Calculated properties

With r²SCAN on r²SCAN+rVV10 geometries, we obtain for a surface O atom (bonded to Cl of the adsorbate; 1.3 Å above the adsorbate-free surface's top heavy atom) beside reacted ClF3 (split into ClFO (with O from the slab, with no bond to the surface) and 2 × F (on Si)) on dehydrated a-SiO₂ (strained, exposed Si sites, 1.4 free OH nm⁻²) (adsorbed at a surface density of 0.69 × 10¹⁴ per cm²) (remark: one small patch, and a learned potential made the glass; the surface is metastable, as it has a lower form; other products may be lower; less sure, as electrons probably drifted into a level that the hole pulls down) a net Bader charge of the core-ionized oxygen atom, core-hole charge included of -0.44 e. Calculations on adsorbed H₂S on bare Al(111) (associative (non-dissociative) adsorption at 0.91 nm⁻²) with rev-vdW-DF2 (remark: the same calculation in r2SCAN+rVV10 missed its lab check) yield an adsorption energy (negative if bound) of -0.30 eV. Calculations on the interstitial H-H pair in hexagonal Ru (P6₃/mmc, no. 194) (96-atom host supercell) with RPBE on rescaled r²SCAN geometries (remark: not checked against measurements) yield an E_b of the most stable configuration found (E_b > 0 for attraction) of 0.006 eV. With r2SCAN, we obtain for the bcc W(110) / Si-terminated fluorite CoSi2(111) junction (stack given from the bottom upwards, 12:7 matched surface cells, coherency strain up to 1.4%, azimuthal misorientation 24° between successive crystals' close-packed rows) (remark: an idealized interface) a vertical spacing between the top W plane and the bottom CoSi₂ plane of 2.07 angstrom, a shortest W–Si bond across the interface of lower W and upper CoSi₂ of 2.39 angstrom and a shortest W–Co bond across the interface of lower W and upper CoSi₂ of 2.73 angstrom. Calculations on chlorine at the Σ17 (410)[001] symmetric tilt boundary in face-centered cubic copper (solute concentration at the boundary of 1 atom/0.79 nm²) with RPBE (remark: the same calculation in r2SCAN missed its lab check) yield an energy change on moving the solute from a substitutional site in bulk Cu to the most stable segregation site of -1.10 eV. Calculations on silicon (110), monolayer hydrogen-terminated (one H per top Si atom), after 7.2 H per nm² are replaced by chlorine (lateral cell area of 1.25 nm²) with HSE06//r²SCAN+rVV10 (remark: r2SCAN+rVV10 missed its lab check on level shifts) yield a shift of the vacuum level from the unmodified surface, relative to the potential deep in the slab of 1.15 eV. Calculations on the aqueous cleavage of the Si-H bond of SiH(SiH3)2-H (a cluster model of silicon) by HO2⁻ (keeping its O-O bond) (3 additional explicit water molecules, 1 M etchant, associative mechanism) with DLPNO-CCSD(T)/CBS//B3LYP-D4 plus ωB97M-V/SMD solvation (remark: this method missed its lab check) yield an effective activation Gibbs energy at 25 °C (maximum rise above the lowest preceding minimum, reactants included) of 80.7 kJ/mol and a log10(k_Eyring/s⁻¹) per bond at 25 °C with 1 mol/L etchant of -1.4. Calculations on Zn on Ga's site in InGaZnO4 (P2/m) (Ga and Zn ordered in rows, charge 0, spin 1/2, about Cs symmetry, nucleus: Zn with 5 O at 1.96 to 2.17 Å, 2.07 Å from the atom with the most spin, mean of 2 alike) with DD-PBE0 on HSE06 geometries yield a C_Q(⁶⁷Zn) of 19.4 MHz and a Voronoi spin population of the atom of -0.002 electrons. Calculations on a cubic Cd1 Te1(110) slab (F-43m, no. 216) (18.5 Å slab model cleaved across an interlayer gap of 2.32 Å, relaxed with (1×1) periodicity, each face ending in Cd and Te, Te atom nearest the vacuum) with r2SCAN yield an atomic displacement along the outward surface normal from the bulk-truncated position of 0.21 angstrom, an in-plane displacement from the bulk position of 0.15 angstrom, a partial charge from Bader analysis of -0.54 e and a closest Te-Cd contact of 2.776 angstrom. With r²SCAN+rVV10, we obtain for layered hexagonal GaN doped with 25 cat% La, held flat (fully relaxed, single Ga₃₆La₁₂N₄₈ SQS) a volume per cation of 27.31 Å3 and a c/a axial ratio of 1.447. With PBEsol, we obtain for rutile TiO₂ with 1 Zn_Ti and 2 H_i per 8-f.u. cell (minimum-energy configuration among those examined, no residual stress, sp. gr. Cm, rutile parent-cell axes (a ≤ b)) (remark: not checked against measurements; undoped rutile TiO2 comes out much too soft; includes local shifts around the defects) a mean Ti polar displacement along the a axis of 0.092 angstrom, an average polar displacement of Ti along b of 0.040 angstrom, an average polar displacement of Ti along c of 0.000 angstrom and an ionic polarization calculated from formal charges of 14.5 μC/cm2. Calculations on the gas-phase reaction cyclo[C(CH3)(SiI3)CHCHCHCH] → cyclo[CHCHCHCHCI(CH3)] + SiI2 with rev-vdW-DF2//PBE0-D3(BJ) (remark: not checked against measurements) yield a 298 K enthalpy of reaction of 238.7 kJ/mol. With r²SCAN on HSE06 geometries, we obtain for Al on Si's site next to interstitial H in β-Si3N4 (P63/m) (charge -1, spin 1/2, about Cs symmetry) (remark: this charge is never the stable one) a spin population summed over all Al atoms of 0.00 electrons, a spin population summed over all H atoms of 0.78 electrons, a spin population summed over all N atoms of 0.22 electrons and a spin population summed over all Si atoms of 0.00 electrons. Calculations on the gas-phase ion-pair formation e⁻ + GeF4(PMe3) → GeF3(PMe3)⁺ (as loosely held pieces) + F⁻ + e⁻ with ωB97M-V//ωB97X-D3(BJ) (remark: not checked against measurements) yield a 0 K thermochemical limit for the reaction of 6.92 eV. Calculations on perovskite LaScO3 ((110) film at +2% biaxial strain, space group Pnma) with r²SCAN+rVV10 (remark: not checked against measurements) yield a Sc effective coordination number of 6, a greatest distance of any Sc atom from its ideal site of 0.00 angstrom and a greatest distance of any O atom from its ideal site of 0.58 angstrom. With r²SCAN with semicore states, we obtain for a Ga atom (bonded to 4 O at 1.80 to 1.90 Å) in amorphous indium gallium zinc oxide with an atomic ratio of In:Ga:Zn = 1:2:1 (defect-free, melt-quenched sample 4) (remark: such values missed their lab check; a learned potential made the glass; the sign means little, as η is near 1) a NQCC C_Q for Ga-71 of 20.6 MHz.